Calculated properties

crystal, case, functional, remark, result
gaseous Al(EtCp), name: (ethylcyclopentadienyl)aluminium, binary-encounter-Bethe (BEB) theory on G0W0 levels//ωB97X-D3(BJ), not checked against measurements, "electron-impact ionization rate coefficient (Maxwellian electrons, kT = 2 eV) 1.4e-15 m³/s; electron-impact ionization rate coefficient (Maxwellian electrons, kT = 3 eV) 8e-15 m³/s; electron-impact ionization rate coefficient (Maxwellian electrons, kT = 5 eV) 4e-14 m³/s; electron-impact ionization rate coefficient (Maxwellian electrons, kT = 10 eV) 1.7e-13 m³/s"
gaseous VCp2, name: bis(cyclopentadienyl)vanadium, binary-encounter-Bethe (BEB) theory on G0W0 levels//ωB97X-D3(BJ), not checked against measurements, "electron-impact ionization rate coefficient (Maxwellian electrons, kT = 2 eV) 1.7e-15 m³/s; electron-impact ionization rate coefficient (Maxwellian electrons, kT = 3 eV) 9.9e-15 m³/s; electron-impact ionization rate coefficient (Maxwellian electrons, kT = 5 eV) 5e-14 m³/s; electron-impact ionization rate coefficient (Maxwellian electrons, kT = 10 eV) 2.2e-13 m³/s"
gaseous Ir(allyl)(CO)3, name: (allyl)tricarbonyliridium, binary-encounter-Bethe (BEB) theory on G0W0 levels//ωB97X-D3(BJ), not checked against measurements, "electron-impact ionization rate coefficient (Maxwellian electrons, kT = 2 eV) 8.5e-16 m³/s; electron-impact ionization rate coefficient (Maxwellian electrons, kT = 3 eV) 5.7e-15 m³/s; electron-impact ionization rate coefficient (Maxwellian electrons, kT = 5 eV) 3.3e-14 m³/s; electron-impact ionization rate coefficient (Maxwellian electrons, kT = 10 eV) 1.6e-13 m³/s"
gaseous AsCl2(NHtBu), name: (tert-butylamino)dichloroarsine, binary-encounter-Bethe (BEB) theory on G0W0 levels//ωB97X-D3(BJ), not checked against measurements, "electron-impact ionization rate coefficient (Maxwellian electrons, kT = 2 eV) 5.3e-16 m³/s; electron-impact ionization rate coefficient (Maxwellian electrons, kT = 3 eV) 4.7e-15 m³/s; electron-impact ionization rate coefficient (Maxwellian electrons, kT = 5 eV) 3.2e-14 m³/s; electron-impact ionization rate coefficient (Maxwellian electrons, kT = 10 eV) 1.7e-13 m³/s"
gaseous SiMe2(OiPr), name: isopropoxodimethylsilicon, binary-encounter-Bethe (BEB) theory on G0W0 levels//ωB97X-D3(BJ), not checked against measurements, "electron-impact ionization rate coefficient (Maxwellian electrons, kT = 2 eV) 6.5e-16 m³/s; electron-impact ionization rate coefficient (Maxwellian electrons, kT = 3 eV) 4.4e-15 m³/s; electron-impact ionization rate coefficient (Maxwellian electrons, kT = 5 eV) 2.7e-14 m³/s; electron-impact ionization rate coefficient (Maxwellian electrons, kT = 10 eV) 1.4e-13 m³/s"
gaseous Mo(vinyl)F5, name: pentafluoro(vinyl)molybdenum, binary-encounter-Bethe (BEB) theory on G0W0 levels//ωB97X-D3(BJ), not checked against measurements, "electron-impact ionization rate coefficient (Maxwellian electrons, kT = 2 eV) 1e-16 m³/s; electron-impact ionization rate coefficient (Maxwellian electrons, kT = 3 eV) 1.2e-15 m³/s; electron-impact ionization rate coefficient (Maxwellian electrons, kT = 5 eV) 1.1e-14 m³/s; electron-impact ionization rate coefficient (Maxwellian electrons, kT = 10 eV) 7.3e-14 m³/s"
gaseous IrH(PF3)4, name: hydridotetrakis(trifluorophosphine)iridium, binary-encounter-Bethe (BEB) theory on G0W0 levels//ωB97X-D3(BJ), not checked against measurements, "electron-impact ionization rate coefficient (Maxwellian electrons, kT = 2 eV) 4e-16 m³/s; electron-impact ionization rate coefficient (Maxwellian electrons, kT = 3 eV) 3.3e-15 m³/s; electron-impact ionization rate coefficient (Maxwellian electrons, kT = 5 eV) 2.4e-14 m³/s; electron-impact ionization rate coefficient (Maxwellian electrons, kT = 10 eV) 1.5e-13 m³/s"
gaseous SnCl3(OMe), name: trichloro(methoxo)tin, binary-encounter-Bethe (BEB) theory on Hartree-Fock orbitals with an ωB97M-V threshold, not checked against measurements, "electron-impact ionization rate coefficient (Maxwellian electrons, kT = 2 eV) 1.8e-16 m³/s; electron-impact ionization rate coefficient (Maxwellian electrons, kT = 3 eV) 2e-15 m³/s; electron-impact ionization rate coefficient (Maxwellian electrons, kT = 5 eV) 1.6e-14 m³/s"
gaseous Ta(NtBu)H, name: (tert-butylimido)hydridotantalum, binary-encounter-Bethe (BEB) theory on G0W0 levels//ωB97X-D3(BJ), not checked against measurements; a ground state's spin is unsure; spin-contaminated; lacks the spin-orbit correction, "electron-impact ionization rate coefficient (Maxwellian electrons, kT = 2 eV) 1.6e-15 m³/s; electron-impact ionization rate coefficient (Maxwellian electrons, kT = 3 eV) 8.6e-15 m³/s; electron-impact ionization rate coefficient (Maxwellian electrons, kT = 5 eV) 4.1e-14 m³/s; electron-impact ionization rate coefficient (Maxwellian electrons, kT = 10 eV) 1.7e-13 m³/s"
gaseous Te(NH2)(NEt2), name: amido(diethylamido)tellurium, binary-encounter-Bethe (BEB) theory on G0W0 levels//ωB97X-D3(BJ), not checked against measurements, "electron-impact ionization rate coefficient (Maxwellian electrons, kT = 2 eV) 1.2e-15 m³/s; electron-impact ionization rate coefficient (Maxwellian electrons, kT = 3 eV) 7.4e-15 m³/s; electron-impact ionization rate coefficient (Maxwellian electrons, kT = 5 eV) 3.9e-14 m³/s; electron-impact ionization rate coefficient (Maxwellian electrons, kT = 10 eV) 1.8e-13 m³/s"
gaseous CoCl2, name: cobalt dichloride, binary-encounter-Bethe (BEB) theory on Hartree-Fock orbitals with an ωB97M-V threshold, not checked against measurements, "electron-impact ionization rate coefficient (Maxwellian electrons, kT = 2 eV) 1.3e-16 m³/s; electron-impact ionization rate coefficient (Maxwellian electrons, kT = 3 eV) 1.4e-15 m³/s"
gaseous LaCl3(C2H4), name: trichloro(ethylene)lanthanum, binary-encounter-Bethe (BEB) theory on G0W0 levels//ωB97X-D3(BJ), not checked against measurements, "electron-impact ionization rate coefficient (Maxwellian electrons, kT = 2 eV) 5.1e-16 m³/s; electron-impact ionization rate coefficient (Maxwellian electrons, kT = 3 eV) 4.6e-15 m³/s; electron-impact ionization rate coefficient (Maxwellian electrons, kT = 5 eV) 3.1e-14 m³/s; electron-impact ionization rate coefficient (Maxwellian electrons, kT = 10 eV) 1.6e-13 m³/s"
gaseous Al(EtCp)Me2, name: (ethylcyclopentadienyl)dimethylaluminium, binary-encounter-Bethe (BEB) theory on G0W0 levels//ωB97X-D3(BJ), not checked against measurements, "electron-impact ionization rate coefficient (Maxwellian electrons, kT = 2 eV) 9.7e-16 m³/s; electron-impact ionization rate coefficient (Maxwellian electrons, kT = 3 eV) 6.9e-15 m³/s; electron-impact ionization rate coefficient (Maxwellian electrons, kT = 5 eV) 4.1e-14 m³/s; electron-impact ionization rate coefficient (Maxwellian electrons, kT = 10 eV) 2e-13 m³/s"
gaseous Si(NEt2)2, name: bis(diethylamido)silicon, binary-encounter-Bethe (BEB) theory on G0W0 levels//ωB97X-D3(BJ), not checked against measurements, "electron-impact ionization rate coefficient (Maxwellian electrons, kT = 2 eV) 1.2e-15 m³/s; electron-impact ionization rate coefficient (Maxwellian electrons, kT = 3 eV) 8.2e-15 m³/s; electron-impact ionization rate coefficient (Maxwellian electrons, kT = 5 eV) 4.8e-14 m³/s; electron-impact ionization rate coefficient (Maxwellian electrons, kT = 10 eV) 2.3e-13 m³/s"
gaseous NH, name: imidogen, binary-encounter-Bethe (BEB) theory on Hartree-Fock orbitals with an ωB97M-V threshold, not checked against measurements, "electron-impact ionization rate coefficient (Maxwellian electrons, kT = 2 eV) 1.5e-17 m³/s; electron-impact ionization rate coefficient (Maxwellian electrons, kT = 3 eV) 2e-16 m³/s; electron-impact ionization rate coefficient (Maxwellian electrons, kT = 5 eV) 1.8e-15 m³/s; electron-impact ionization rate coefficient (Maxwellian electrons, kT = 10 eV) 1.2e-14 m³/s"
gaseous Ti(OEt), name: ethoxotitanium, binary-encounter-Bethe (BEB) theory on Hartree-Fock orbitals with an ωB97M-V threshold, not checked against measurements; a ground state's spin is unsure, "electron-impact ionization rate coefficient (Maxwellian electrons, kT = 2 eV) 1.9e-15 m³/s; electron-impact ionization rate coefficient (Maxwellian electrons, kT = 3 eV) 7.8e-15 m³/s"